With GGA-PBE, we obtain for VTi₂WO₈ (Cmm2, No. 35) an a of 6.580 Å, a length of lattice vector b of 6.673 Å and a unit-cell edge length c of 5.901 Å.
With r²SCAN, we obtain for Hf substituting for Ta in Li2TaSbO6 (R3) (1 in 4) an a of 5.138 Å, a unit-cell edge length c of 13.78 Å, a doped-site bond distance d_avg, averaged over the 6 nearest neighbours of 2.059 Å and a relative variation of the volume per atom of 1.127 %.